Calculated properties

| Formula | Space group | Theory | Remark | Result | expt. |
|---|---|---|---|---|---|
| Ra2UHfO6 | Fm-3m | r2SCAN+U | - | E_form -3.5 eV/atom | - |
| Al1 Ca1 Si1 | I4_1md, No. 109 | DFT-r2SCAN | - | absorption cross section per unit volume of a small sphere in water from 400 to 700 nm 13 μm²/μm³; absorption cross section per unit volume of a small sphere in water from 700 to 1350 nm 8.2 μm²/μm³ | - |
| Ag9 Bi2 Ca1 | R-3m, No. 166 | DFT-r2SCAN | - | electronic density of states N(EF) with SO coupling 0.44 per eV per atom | - |
| Ti4PdIn | P4/mmm | DFT-r2SCAN | metallic, and in good metals electrons carry most of the heat | ratio of bulk modulus to shear modulus 2.30; vl 5.52 km/s; transverse elastic wave velocity vt 2.90 km/s; Debye velocity 3.24 km/s; characteristic Debye temperature Θ 374 K; amorphous limit of the lattice thermal conductivity 0.94 W/m-K | - |
| Fe5 Pt6 W1 | Cmmm, No. 65 | DFT-r2SCAN | - | mean atoms-in-molecules (AIM) charge on W 1.14 e; mean atoms-in-molecules (AIM) charge on Fe 0.71 e; mean atoms-in-molecules (AIM) charge on Pt -0.79 e | - |
| Pt1 Zr1 | Pm-3m, No. 221 | DFT-r2SCAN | - | Zr 4d PDOS at EF (states/eV/Zr atom) 1.18; Pt 5d PDOS at EF (states/eV/Pt atom) 0.39 | - |
| Li2TlCeBr6 | R3 | r2SCAN+U | - | density of states effective mass for electrons 39 m_0; effective density of states for electrons at T = 300 K 6.1e+21 cm⁻³; energy difference from the first conduction band to the next with the same spin 0.00 eV; E_CBM(opposite spin) − E_CBM 0.84 eV; effective hole mass for density of states calculations 24 m_0; VB effective density of states at 300 K 2.9e+21 cm⁻³ | - |
| Cu2 Fe1 S8 Zr3 | R-3m, No. 166 | DFT-r2SCAN | - | band center ε_3p − E_VBM of occupied S states -3.85 eV | - |
| C14H14Cl2FeN3O3 | P-1 | r2SCAN+rVV10 | - | convex hull distance ΔE_hull 222 meV atom⁻¹; cohesive energy per atom 4.92 eV/atom; mass density 1.75 g/cm³ | - |
| monoclinic Cu2GeS3 | Cc | DFT-r2SCAN | - | elastic tensor component C11 145 GPa; elastic tensor component C12 56.5 GPa; elastic tensor component C13 47.6 GPa; elastic tensor component C22 146 GPa; elastic tensor component C23 48.4 GPa; elastic tensor component C33 143 GPa | - |
| As2 Li3 Ra1 | C2/m, No. 12 | DFT-r2SCAN | - | density of states effective mass for electrons 1.7 m_0; effective density of states for electrons at T = 300 K 5.4e+19 cm⁻³; energy separation to the next conduction band 1.39 eV; mh* 0.73 m_0; effective hole mass for density of states calculations 1.6 m_0; VB effective density of states at 300 K 5e+19 cm⁻³ | - |
| C6H16Br6N4O4Re | P-1 | r2SCAN+rVV10 | - | hole effective mass along the c axis 2.4 m_0; hole eff. mass (16° from [111]) 33 m_0; hole eff. mass (11° from [1−10]) 36 m_0 | - |
| Er1 Te2 Tl1 | R-3m, No. 166 | r2SCAN+rVV10 | - | E_form -1.2 eV/atom | - |
| Co1 Ge2 Zr6 | P-62m, No. 189 | DFT-r2SCAN | - | Ge quadrupolar coupling constant CQ (absolute value) 24.6 MHz; highest ν_NQR(Ge) 4.11 MHz | - |
| As1 P3 Se4 Y8 | R-3m, No. 166 | DFT-r2SCAN | - | bare conduction-electron plasma energy Ep 4.31 eV; minimum principal-axis bare plasma energy ħω_p,min 3.64 eV; lowest volume plasmon energy Ep 1.77 eV; extent of the optically clear region above the plasmon energy 0.43 eV; solar energy absorption of an opaque layer 56 %; T_vis of a 10 nm film 78 % | - |
| Magnéli phase Ti9O17 | - | r2SCAN+U | - | n(Ti 3d) per atom summed over filled states 1.9; band center ε_3d − E_VBM of occupied Ti states -5.33 eV; n(O 2p) per atom summed over filled states 4.9; band center ε_2p − E_VBM of occupied O states -4.86 eV | - |
| Zr3NiSi2 | Pnma | DFT-r2SCAN | - | reflectance (λ = 450 nm) 46 %; reflectance (λ = 550 nm) 48 %; reflectance (λ = 633 nm) 52 %; reflectance (λ = 650 nm) 53 % | - |
| Cl2 F1 Np1 | Cm, No. 8 | r2SCAN+rVV10 | - | valence-band separation Ev1 − Ev2 within the VBM spin channel 0.00 eV; energy spacing ΔE between the α- and β-spin valence-band tops 2.48 eV | - |
| Fe4 In1 Zr1 | F-43m, No. 216 | DFT-r2SCAN | - | reflectance (λ = 450 nm) 49 %; reflectance (λ = 550 nm) 55 %; reflectance (λ = 633 nm) 58 %; reflectance (λ = 650 nm) 57 % | - |
| F6 Sc1 Sn1 Tl1 | P3, No. 143 | DFT-r2SCAN | - | V/N 17 Å³ per atom | - |
| Mg1 Y2 Zn16 | R3m, No. 160 | DFT-r2SCAN | - | shortest Zn–Zn bond length 2.53 Å; closest Mg–Zn contact distance 2.66 Å; closest Y–Zn contact distance 2.98 Å | - |
| PbNb5Se8 | C2/m | DFT-r2SCAN | - | product of resistivity and electron mean free path along the least favourable axis 188 ×10⁻¹⁶ Ω m²; charge-current spin polarization Pj 12 % | - |
| Pt1 Rh1 Ta2 | I4/mmm, No. 139 | DFT-r2SCAN | - | absorption cross section per unit volume of a small sphere in water from 400 to 700 nm 12 μm²/μm³; absorption cross section per unit volume of a small sphere in water from 700 to 1350 nm 5.7 μm²/μm³ | - |
| Mn1 Zn5 | Amm2, No. 38 | DFT-r2SCAN | - | electric field gradient (EFG) Vzz at manganese nuclei -3.25 ×10²¹ V/m²; electric field gradient asymmetry η at the manganese nucleus 0.32; Mn quadrupolar coupling constant CQ (absolute value) 25.9 MHz; highest ν_NQR(Mn) 7.62 MHz | - |
| Rb6 Te4 Zn1 | P6_3mc, No. 186 | r2SCAN+rVV10 | - | mean atoms-in-molecules (AIM) charge on Rb 0.76 e; mean atoms-in-molecules (AIM) charge on Zn 0.57 e; mean atoms-in-molecules (AIM) charge on Te -1.29 e | - |
| K1 Rb3 Te2 | P-4m2, No. 115 | DFT-HSE06 | - | calculated smallest direct gap 2.77 eV; calculated fundamental gap including spin–orbit effects 2.54 eV; calculated Eg^dir (with SOC) 2.57 eV | - |
| CrSi2-type WAl2 | - | DFT-r2SCAN | - | closest W–Al contact distance 2.65 Å | - |
| Sr5 Zn6 | Cmmm, No. 65 | DFT-r2SCAN | - | reflectance (λ = 450 nm) 54 %; reflectance (λ = 550 nm) 65 %; reflectance (λ = 633 nm) 69 %; reflectance (λ = 650 nm) 70 % | - |
| Ge2 Ni2 Th1 | I4/mmm, No. 139 | DFT-r2SCAN | - | CIE 1976 lightness 73; CIELAB red-green coordinate a* -2; color parameter b* 6; colour coordinate C* (CIELAB) 6 | - |
| In3 Pd1 Pt2 Sc3 | P-62m, No. 189 | DFT-r2SCAN | - | electric field gradient (EFG) Vzz at scandium nuclei 2.42 ×10²¹ V/m²; electric field gradient asymmetry η at the scandium nucleus 0.01; Sc quadrupolar coupling constant CQ (absolute value) 12.9 MHz; highest ν_NQR(Sc) 2.75 MHz; electric field gradient (EFG) Vzz at palladium nuclei 5.03 ×10²¹ V/m²; electric field gradient asymmetry η at the palladium nucleus 0.00 | - |
| As2 Se1 Te2 | R-3m, No. 166 | r2SCAN + spin-orbit coupling | - | band gap Eg including spin-orbit coupling (r2SCAN) 0.43 eV | As2 Se1 Te2 (amorphous): optical gap = 0.89 eV (optical absorption edge) |
| Ba1 Cd1 Cl6 Cs2 | Fm-3m, No. 225 | DFT-HSE06 | - | calculated bandgap energy 5.8 eV | - |